## lanthanum-doped HfO<sub>2</sub>, monoclinic P21/c polymorph, 6.25% cation-site substitution, 1.56% of O sites vacant as compensation, no applied stress, one SQS realization with cell contents Hf<sub>30</sub>La<sub>2</sub>O<sub>63</sub>
r2SCAN+rVV10 results
density: 9.907 g/cm³
effective polar-mode frequency: 331 cm^-1

## Si<sub>2</sub>Cl<sub>6</sub>(ads) on TiSi<sub>2</sub>(021) (C49 structure, Si termination, a < c < b)
rev-vdW-DF2 results
remark: this method missed its lab check
E<sub>ad</sub> (negative = bound): -0.48 eV
energy of formation from HCl(g), SiH<sub>4</sub>(g) and H<sub>2</sub>(g): -5.23 eV

## the reaction Rh(acac)(cod)* + O* → Rh(acac)* + cyclo[CH(O)CH2CH2CHCHCH2CH2CH]* on Rh(111), acac: acetylacetonate, cod: 1,5-cyclooctadiene
r2SCAN+rVV10//rev-vdW-DF2 results
remark: this method puts whole depositions too far uphill; the slab's lower magnetic state isn't used
surface reaction energy ΔE, each adsorbate in its own cell: 1.48 eV

## F-covered Nb(110) (0.8 F atoms per nm² on the terrace), etch step *NbF3 + *F → NbF4(g) (the Nb is an adatom, and takes F from the terrace), lateral cell area of 1.23 nm²
r2SCAN+rVV10 results
remark: not checked against measurements; the open-shell product is less sure
net reaction energy after product desorption: 3.91 eV
desorption energy of the gaseous reaction product: 3.32 eV
desorption energy of the gaseous product from its lowest adsorbed form found: 3.81 eV

## 0.5 ML O(3-fold hollow)/Mo(110)-(2×1), surface O atom (bonded to 3 Mo, and to Ta of the adsorbate; 0.4 Å above the adsorbate-free surface's top heavy atom; one of 2 alike) beside reacted Ta(NMe2)5 (split into C8H24N4Ta (on Mo and O) and C2H6N (on Mo)), adsorption density 0.89 nm⁻²
r2SCAN ΔSCF on r2SCAN+rVV10 geometries results
remark: its lab check passed, but had no case like this; other products may be lower
O 1s core-level binding energy relative to E<sub>F</sub> (calibrated against one experimental peak): 530.69 eV

## indium gallium zinc oxide (InGaZnO<sub>4</sub>) in P2/m, N<sub>i</sub>, cation-ordered cell, lowest-energy image of the migration path
DFT-r2SCAN results
remark: a rival form or path lies close; not checked against measurements
relaxation volume for q = -1, E<sub>F</sub> at the VBM: 9.8 Å3
relaxation volume ΔV<sub>rel</sub> of the -1 charge state, Fermi energy at the conduction band edge: 6.6 Å3

## the reactant complex of the gas-phase reaction MoCl5 + Si(OH)(CH3)(OSiH3)2 → Mo(OSi(CH3)(OSiH3)2)Cl4 + HCl, doublet; second reactant: a molecular model of a silanol beside a methyl; surface modeled: a low-k organosilicate
PBE0-D3(BJ)//ωB97X-D3(BJ) results
remark: not checked against measurements
enthalpy at 298 K with respect to the infinitely separated reactants: -70.7 kJ mol⁻¹

## monoclinic (P21/c) ZrO2 with Be on 9.38% of the cation sites and compensating vacancies on 4.69% of the O sites, stress-free, one quasi-random Zr29Be3O61 cell
r2SCAN+rVV10 results
remark: not checked against measurements
shortest edge length of the pseudo-cubic unit cell: 5.137 angstrom
middle pseudocubic lattice parameter: 5.187 angstrom
largest of the three pseudocubic cell lengths: 5.313 angstrom

## the gas-phase reaction Ti(NMe2)2(OiPr)2 → Ti(NMe2)(OiPr)2 + NMe2
PBE0-D3(BJ) results
reactant Ti-N distance to the leaving group: 1.899 angstrom
sum of Wiberg-Mayer bond orders to the leaving ligand: 0.95
relaxed force constant of the breaking bond: 314 N/m
Q<sub>Bader</sub>(L), L = leaving ligand, reactant geometry: -0.52 e
non-ZPE-corrected dissociation energy to fragments in their unrelaxed geometries: 348 kJ mol⁻¹

## dissociative ionization of gaseous SnFBr into SnF + Br⁺ + 2 e⁻ by electron impact
PBE0-D3(BJ)//ωB97X-D3(BJ) results
remark: not checked against measurements
thermochemical threshold E<sub>th</sub>(0 K): 15.25 eV

## electron-impact dissociative attachment of MnF<sub>3</sub> gas forming MnF<sub>2</sub> and F⁻
r2SCAN-D4//ωB97X-D3(BJ) results
remark: not checked against measurements
thermochemical threshold E<sub>th</sub>(0 K): 0.32 eV

## amorphous In-Ga-Zn oxide (In:Ga:Zn = 1:2:1), H atom (neighbours Ga at 1.64 Å (which has 3 O), Ga at 1.83 Å (4 O); nearest O at 2.60 and 2.64 Å) at an O vacancy holding one H (charge 0; as H on metal; the missing O was bonded to 1 In and 2 Ga; nearest metals Ga at 1.9 Å, Ga at 1.9 Å, Zn at 3.0 Å, Ga at 3.1 Å and Ga at 3.2 Å)
LAK on r2SCAN geometries results
remark: a learned potential made the glass; this form is never the stable one in HSE06
site-projected s spin magnetisation (PAW sphere): 0.002 electrons

## monoclinic HfO2(001) between TiN(111) electrodes, O atom (bonded to 1 Hf at 2.06 Å and 3 Ti at 2.12 to 2.19 Å; 1.2 Å outside the electrode's outer plane) in a stack
LAK ΔSCF on r2SCAN geometries results
remark: atoms' shifts narrowly missed their lab check; one small model of the interface; the shift's zero is unsure by a few tenths of an eV
O 1s CLS vs. mean BE in m-HfO<sub>2</sub>(001) at 3–5.5 Å from the metal: -0.13 eV

## the first transition state in the aqueous cleavage of the In-N bond of In(OH)2(H2O)-NHIn(OH)2(H2O) (a cluster model of InN) by H3PO4, 3 further explicit waters, etchant at 1 mol/L, a path on which the metal first binds the new group; at this point: In-O forms
ωB97M-V/SMD//B3LYP-D4 results
Wiberg bond order between the central In and the leaving N: 0.51
IAO net charge q(In) of the central atom: 1.62 e
charge of the departing N atom in the intrinsic atomic orbital basis: -1.00 e
Wiberg bond order of the In–O bond being formed: 0.07

## S in place of an interfacial Sc atom in the Al<sub>3</sub>Sc(111)/Ru(0001) coincidence cell, 1 solute per 0.87 nm², 3:13 surface unit cell match, twist angle 16.1°, Ru strain 2.7% and 2.7%
DFT-r2SCAN results
remark: not checked against measurements; an idealized interface, with no sites tried inside the Ru; the conductor would break within itself first
free-surface segregation energy (substitutional, bulk Al<sub>3</sub>Sc reference, solute on the Al<sub>3</sub>Sc fracture face, negative = binding): -2.14 eV

## product complex of the gas-phase reaction SiCl3(CH2CH2CH3) + Si(OH)(NH2)3 → Si(NH2)3(OSiCl2(CH2CH2CH3)) + HCl, singlet; second reactant: a molecular model of a silanol on nitride; surface modeled: silicon nitride
ωB97M-V//ωB97X-D3(BJ) results
remark: not checked against measurements
enthalpy at 298 K with respect to the infinitely separated reactants: -78.6 kJ mol⁻¹